Computed values

compound, symmetry, case, theory, remark, result
FeRb4SbCl12, P4/mmm, "(001) biaxial strain, ε = -3%", DFT-PBE, -, "density of electronic states g(E) within roughly 0.4 eV on either side of the Fermi level 0.203 states/eV per atom; spin polarisation near the Fermi level 28.73 %; maximum spin magnetic moment on a single atom 3.847 μ_B; total energy per atom referenced to zero strain 3.561 meV per atom; average in-plane normal stress (+ tensile, − compressive) -0.541 GPa"
4H-BaMnO3, P63/mmc, +3% biaxial strain in the (11-20) plane, PET-OMat-S (machine-learned potential), not the ground state, "total energy per atom referenced to zero strain 17.05 meV per atom; average in-plane normal stress (+ tensile, − compressive) 6.425 GPa"
Al4P2AsSb, Pmm2, "(010) biaxial strain, ε = -3%", DFT-HSE06, -, computed band gap Eg 0.7 eV
Al2GaN3, P63mc, -, DFT-PBEsol, -, cell volume per atom 11 Å³/atom